PuNi5 (#191), +0.5% biaxial strain in the (0001) plane / GGA-PBEsol (remark: doubtful) / net moment 0.51 μB/atom
ScNiAl2 (#63), +3.6% uniaxial strain along [100], other dimensions held / GGA-PBEsol / calculated band gap 0.00 eV
YCuZnGa2 (#107) / GGA-PBEsol / energy of formation -0.46 eV/atom
AuGaBrI3 (#1) / PET-OMat-S+D3(BJ) (machine-learned potential) / shear modulus (Hill average) 5.93 GPa / Young's modulus (Hill average) 15.30 GPa / Poisson's ratio (Hill average) 0.289 / longitudinal speed of sound in a polycrystal 1.898 km/s / transverse speed of sound in a polycrystal 1.033 km/s / elastic Debye temperature 103.7 K
In4Ge3 (#166) / r²SCAN / density of states within about 0.2 eV of the Fermi level 0.442 states/eV per atom
Cu2SnTe3 (#36), -1% biaxial strain in the (001) plane / MACE-MPA-0 (machine-learned potential) / volume 29.2 Å³/atom
ZnPtSn (F-43m) / r²SCAN / bulk modulus 121 GPa
Ti2MnFe (#225) / r²SCAN (remark: doubtful) / volume 13.0 Å³/atom